We ran transition-state theory on rev-vdW-DF2//r²SCAN+rVV10 on the reaction O-H* + Ru(tmm)(CO)3 → O-Ru(CO)3(tmm·H)* (Ru(tmm)(CO)3 = tricarbonyl(trimethylenemethane)ruthenium) at a full inhibitor layer of (dimethylamino)trimethylsilane (bound by SiMe3(NMe2) + H* → SiC3H9* + C2H7N; 2.8 per nm²) on OH-terminated amorphous SiO2 (4.1 OH nm⁻²) (lateral cell area 1.45 nm², under 10 Pa of gas) (remark: not checked against measurements; an unconfirmed saddle; one patch of a glass that a learned potential made; the slab has a lower form; with estimated vibrations) and found that its Arrhenius activation energy at 250 °C, relative to the adsorbed state is 2.94 eV, its log10 of the rate constant from the adsorbed state in s⁻¹ at 250 °C is -16.4, its base-10 logarithm of the reverse rate coefficient in s⁻¹ at 250 °C is 6.7 and its log10 of the site-normalised forward rate (s⁻¹) at 250 °C, reverse step neglected is -26.5.